Calculated properties

formula	symmetry	system	theory	remark	result	lab value
PtSSe	P-3m1	freestanding sheet, 1 layer thick	r2SCAN	doubtful	E_vac − E_VBM 6.64 eV	-
Ti2WMoTe8	Pmm2	neutral Te vacancy (V(Te)) (next to 1 Mo and 2 Ti), supercell size: 24 atoms	HSE06	-	density of states within about 0.4 eV of the Fermi energy 0.321 states/eV per atom	-
Cd8S7Se	R3m	neutral interstitial Cd (Cd(i)), 48-atom cell, chemical potentials of the pure elements	r2SCAN	-	formation energy E_f 2.47 eV	-
TaNi5	Cmmm	-	PET-OMat-S (machine-learned potential)	-	K0 206 GPa	-
Ca2Ni3CuGa4	P-4m2	neutral Cu-on-Ga antisite defect (Cu(Ga)) (site 3 of 3), supercell size: 30 atoms	r2SCAN	-	mean outward displacement of first-shell atoms from the defect site -0.112 angstrom; largest atomic shift in the host crystal 0.344 angstrom	-
Pd4In3	R-3	Pb atom occupying an In lattice site (Pb(In)), 1-in-12 replacement	PBEsol	-	density of states within about 0.4 eV of the Fermi energy 0.356 states/eV per atom	-
AuAl	Cmcm	Cd atom occupying an Al lattice site (Cd(Al)), 1-in-12 replacement	HSE06	-	energy of substitution 0.57 eV	-
cubic TiAl3	-	-	HSE06	-	density of states within about 0.4 eV of the Fermi energy 0.430 states/eV per atom	-
Ti2TaRuAl4	Pmm2	neutral Al vacancy (V(Al)) (site 1 of 4), 32-atom cell, chemical potentials of the pure elements	r2SCAN	-	formation energy E_f 2.68 eV	-
Au5Ag5Sn2	C2/m	Pd atom occupying an Au lattice site (Pd(Au)) (next to 7 Ag, 3 Au and 2 Sn), 1-in-15 replacement	PBEsol	-	density of states within about 0.4 eV of the Fermi energy 0.301 states/eV per atom	-
Ta2MoSi2C5	P3m1	-	PBEsol	-	density of states within about 0.4 eV of the Fermi energy 0.435 states/eV per atom; Hill-averaged shear modulus GH 81.04 GPa; VRH Young's modulus 215.9 GPa; elastic stiffness c11 353.2 GPa; elastic stiffness c12 135.5 GPa; elastic stiffness c13 147.9 GPa	-
antifluorite Mg2C	-	(1 1 1) slab, film 12.5 angstroms in thickness	r2SCAN	-	electron affinity (EA) 2.00 eV	-
PdSe2	Pa-3	Re substituting for Pd, 1 in 8	LDA	doubtful: it includes the strain energy of another functional's geometry	energy of substitution 0.08 eV	-
SiO2	C2/c	V substituting for Si (site 1 of 2), 16.7% V	PBEsol	doubtful	calculated largest energy gap near the Fermi level 3.248 eV	undoped SiO2 (phase not stated): band gap = 9.0 eV (indirect)
ScZrAuZn	P4mm	Ta atom occupying a Zr lattice site (Ta(Zr)), 1-in-8 replacement	PBEsol	-	density of states within about 0.4 eV of the Fermi energy 0.830 states/eV per atom	-
Si3C	P-3m1	neutral C-on-Si antisite (next to 3 C), 32-atom cell	r2SCAN	-	density of states within about 0.4 eV of the Fermi energy 0.160 states/eV per atom	-